Computed values

r2SCAN+U run on MoCoLi₃O₅ (P-1) finished: density = 4.61 g/cm³, energy above competing phases = 36 meV/atom